HSE06 gives C on Si's site next to a vacancy of N in β-Si3N4 [P63/m] (in its lowest form at each charge) (remark: the supercell may bias an open shell's anisotropy; not checked against measurements) a lowest principal value of the force dipole tensor at defect charge q = 0 (positive when it dilates the crystal) of -24.8 eV, an intermediate principal elastic dipole component, charge 0 (sign convention: positive = expansive) of -22.9 eV and a P$_{1}$ in the 0 charge state (elastic dipole principal values ordered P$_{1}$ ≥ P$_{2}$ ≥ P$_{3}$, positive for dilatation of the crystal) of -1.7 eV.

r2SCAN predicts that P$_{\mathrm{i}}$ in zinc blende silicon carbide (in the lowest form on its migration path) (remark: a rival form or path lies close; not checked against measurements) has a lowest principal value of the defect elastic dipole, q = +1, Fermi energy at the valence-band maximum (expansion positive) of 28.7 eV, an intermediate principal component of the defect elastic dipole in charge state +1, Fermi energy at the valence-band maximum, positive for a defect that expands the host of 31.1 eV and a largest principal value of the elastic dipole tensor in charge state +1 with the Fermi level at the VBM (positive for lattice expansion) of 46.6 eV.

r2SCAN gives Cu$_{\mathrm{i}}$ in low quartz (silicon dioxide) (in its lowest form at each charge) (remark: not checked against measurements) a lowest principal value of the defect elastic dipole, q = +1, Fermi energy at the valence-band maximum (expansion positive) of 0.8 eV, an intermediate principal component of the defect elastic dipole in charge state +1, Fermi energy at the valence-band maximum, positive for a defect that expands the host of 1.2 eV and a largest principal value of the elastic dipole tensor in charge state +1 with the Fermi level at the VBM (positive for lattice expansion) of 3.7 eV.

HSEsol predicts that Li$_{\mathrm{Al}}$ in alpha-aluminium oxide (in its lowest form at each charge) (remark: not checked against measurements) has a lowest principal value of the force dipole tensor at defect charge q = 0 (positive when it dilates the crystal) of -2.9 eV, an intermediate principal elastic dipole component, charge 0 (sign convention: positive = expansive) of 7.3 eV and a P$_{1}$ in the 0 charge state (elastic dipole principal values ordered P$_{1}$ ≥ P$_{2}$ ≥ P$_{3}$, positive for dilatation of the crystal) of 13.3 eV.